trigonal ordered Hf0.5Ti0.5SeTe [P-3m1, #164] / optB86b-vdW / mean density of states in a window of roughly ±0.4 eV centred on EF 0.505 states/eV per atom
tetragonal Pd6PtCr [P4/mmm, #123] / r2SCAN+SOC / mean density of states in a window of roughly ±0.4 eV centred on EF 1.252 states/eV per atom / largest single-site spin moment (m_max) 3.462 Bohr magnetons / largest orbital moment magnitude on any atom 0.105 Bohr magnetons
monoclinic In5Pt [C2/m, #12], Tl-on-In substitution (site 3 of 4), 1 in 20 / r²SCAN (remark: doubtful) / mean density of states in a window of roughly ±0.4 eV centred on EF 0.234 states/eV per atom
HfNbN2 [P-6m2], P substituting for N (next to 3 Hf and 3 Nb), 1 in 24 / optB86b-vdW / mean density of states in a window of roughly ±0.4 eV centred on EF 0.308 states/eV per atom
hexagonal Al3Mg2B10 [P6/mmm, #191] / TASK / mean density of states in a window of roughly ±0.4 eV centred on EF 0.076 states/eV per atom
monoclinic CoZr2Ge2 [C2/m, #12] / mTASK / mean density of states in a window of roughly ±0.4 eV centred on EF 0.584 states/eV per atom
rock-salt InAs [Fm-3m] / MS-PBEl / mean density of states in a window of roughly ±0.4 eV centred on EF 0.550 states/eV per atom
trigonal Ga2PdY3Mg3 [P31m, #157], neutral Pd-on-Ga antisite, 27-atom cell / LAK / mean density of states in a window of roughly ±0.4 eV centred on EF 0.679 states/eV per atom
orthorhombic Pt2CoHf3Ge3 [Amm2, #38] / r²SCAN / mean density of states in a window of roughly ±0.4 eV centred on EF 0.527 states/eV per atom / ΔH_mix relative to HfPtGe (P-62m) and HfCoGe (P-62m) 6.558 meV/atom
tetragonal Pt14CrMo [P4/mmm, #123], neutral Cr-on-Pt antisite (site 3 of 5), 32-atom cell / BEEF-vdW / mean density of states in a window of roughly ±0.4 eV centred on EF 1.117 states/eV per atom / spin polarization near the Fermi level 21.15 % / net magnetic moment of the simulation cell (spin only) 6.704 Bohr magnetons / largest single-site spin moment (m_max) 2.718 Bohr magnetons
cubic AlMn [Pm-3m, #221] / EV93 / mean density of states in a window of roughly ±0.4 eV centred on EF 0.803 states/eV per atom / spin polarization near the Fermi level -25.90 % / largest single-site spin moment (m_max) 2.892 Bohr magnetons; vs lab value: AlMn (τ, P4/mmm): ordered moment 1.94 μB (for Mn)
orthorhombic CuAu6V [Pmmm, #47], Pt-on-Cu substitution, 1 in 4 / GGA-PBEsol / mean density of states in a window of roughly ±0.4 eV centred on EF 0.720 states/eV per atom / net magnetic moment of the simulation cell (spin only) 0.000 Bohr magnetons / largest single-site spin moment (m_max) 2.482 Bohr magnetons